DFT results

Calculations on CsCuO (space group I4/mmm) with r²SCAN+D3(BJ) yield a formation energy per atom of -1.06 eV per atom.

Calculations on a sheet of Ge4Se3Te (space group P21/m) (1 layer) with HSE06 (remark: doubtful: it includes the strain energy of another functional's geometry) yield a formation energy per atom of -0.12 eV per atom.

Calculations on LaPd<sub>4</sub>Ge<sub>2</sub> (space group P4<sub>2</sub>/mnm, tetragonal) with PBEsol yield a formation energy per atom of -0.77 eV per atom.

Calculations on Sc6HfZr (space group Pmm2) with OFR2 yield a formation energy per atom of 0.01 eV per atom.

With PBEsol, we obtain for Ba<sub>2</sub>ZnSn (space group Fm-3m, cubic) a formation energy per atom of -0.44 eV per atom.

With r²SCAN+rVV10, we obtain for Ti<sub>2</sub>ZnAl<sub>3</sub> (space group P6<sub>3</sub>/mmc, hexagonal) a formation energy per atom of -0.40 eV per atom.

With PBEsol, we obtain for HfPt3Pd4 (space group Immm) a formation energy per atom of -0.56 eV per atom.

Calculations on IrNi<sub>5</sub> (space group Amm2, orthorhombic) with PBEsol yield a formation energy per atom of 0.05 eV per atom.

Calculations on YAgHfS4 (space group Imma) with r2SCAN yield a formation energy per atom of -1.71 eV per atom.

Calculations on ordered Ga<sub>2</sub>Si<sub>0.25</sub>Ge<sub>0.75</sub>O (space group C2, monoclinic) with PBEsol yield a formation energy per atom of -0.58 eV per atom.

With PET-MAD-S 1.6 (machine-learned potential), we obtain for InGa<sub>4</sub>AlN<sub>6</sub> (space group P3, trigonal) a formation energy per atom of -0.73 eV per atom.

With PBEsol, we obtain for Hf3P (space group Cmcm) a formation energy per atom of -0.84 eV per atom.

Calculations on YRhZn<sub>4</sub> (space group F-43m, cubic) with PET-OMat-S (machine-learned potential) yield a formation energy per atom of -0.47 eV per atom.

With r²SCAN+D3(BJ)+SOC, we obtain for Cs<sub>2</sub>CuAuCl<sub>2</sub>Br<sub>4</sub> (space group I4/mmm, tetragonal) a formation energy per atom of -1.30 eV per atom.

Calculations on Pd2Au2Ag3 (space group C2/m) with MS-B86bl (remark: doubtful: it includes the strain energy of another functional's geometry) yield a formation energy per atom of -0.08 eV per atom.

With r2SCAN, we obtain for La<sub>2</sub>VAsO<sub>8</sub> (space group I-4m2, tetragonal) a formation energy per atom of -2.99 eV per atom.

With LDA, we obtain for Sc<sub>5</sub>Co<sub>4</sub>Ga (space group P4/mmm, tetragonal) (remark: doubtful: it includes the strain energy of another functional's geometry) a formation energy per atom of -0.44 eV per atom.

With SevenNet-0+D3(BJ) (machine-learned potential), we obtain for MgAg<sub>2</sub>SiSSe<sub>3</sub> (space group Cm, monoclinic) a formation energy per atom of -0.52 eV per atom.

With r²SCAN+D3(BJ), we obtain for Ba2Ge2AsP3 (space group C2) (remark: doubtful: it includes the strain energy of another functional's geometry) a formation energy per atom of -0.71 eV per atom.

Calculations on ordered In<sub>0.2</sub>Ga<sub>0.2</sub>Al<sub>0.6</sub>As (space group Cm, monoclinic) with HSE06 yield a formation energy per atom of -0.53 eV per atom.

With LDA, we obtain for Pd<sub>3</sub>AsSe (space group C2/m, monoclinic) (remark: doubtful: it includes the strain energy of another functional's geometry) a formation energy per atom of -0.24 eV per atom.

Calculations on Ag2HgSnS2Se2 (space group P1) with PET-OMAD-S (machine-learned potential) yield a formation energy per atom of -0.22 eV per atom.

Calculations on Zr<sub>6</sub>C<sub>2</sub>N<sub>3</sub>O (space group C2/m, monoclinic) with BEEF-vdW (remark: doubtful: it includes the strain energy of another functional's geometry) yield a formation energy per atom of -1.64 eV per atom.

Calculations on Cs2Pb2STe2 (space group C2/m) with r²SCAN+SOC (remark: doubtful: it includes the strain energy of another functional's geometry) yield a formation energy per atom of -0.83 eV per atom.